When a Ga atom (bonded to 4 O and 1 H; to 5 O without the defect; 1.79 Å from the defect) at an O vacancy holding one H (charge -1; as H on metal; the missing O was bonded to 1 In and 3 Ga; nearest metals Ga at 1.4 Å, Ga at 2.0 Å, Ga at 2.3 Å, In at 3.1 Å and Ga at 3.3 Å) in a-In-Ga-O (cation ratio In:Ga = 1:2) is calculated with LAK on r2SCAN geometries (remark: such values missed their lab check; a learned potential made the glass; metals trap two of the electrons, and in HSE06 such forms are almost never as stable as charge +1), the ⁷¹Ga C_Q is -12.8 MHz.
We ran r2SCAN on a Ga atom (bonded to 4 O; 3.58 Å from the defect) at an O vacancy (charge +2; the missing O was bonded to 2 In, 1 Ga and 1 Zn; nearest metals In at 2.3 Å, In at 2.3 Å, Ga at 2.3 Å, Zn at 2.4 Å and Ga at 3.6 Å) in In-Ga-Zn oxide (amorphous, 3:2:1 metal atomic ratio) (remark: such values missed their lab check; a learned potential made the glass; includes a lasting rearrangement of the glass) and found that its ⁷¹Ga C_Q is 25.0 MHz and its electric-field-gradient (EFG) asymmetry η is 0.65.